epsilon-Fe2N-type W2C, +3% biaxial strain in the (0001) plane
functional: r²SCAN
V/N: 12.9 A^3/atom

monoclinic Zr7NbN8 [#12]
functional: rSCAN
density of states N(E) averaged over approximately EF ± 0.4 eV: 0.345 states/eV per atom

orthorhombic HfGeSi2O8 [#47], at 10 GPa
functional: GGA-PBEsol
hole effective mass mh* harmonically averaged over directions: 1.641 m_0

Bi3SbTe6 [R3m], -0.5% biaxial strain in the (0001) plane
functional: PET-MAD-S 1.6+D3(BJ) (machine-learned potential)
ΔE vs. the undeformed cell: 0.284 meV/atom
mean in-plane stress σ∥ (positive = tensile): -0.268 GPa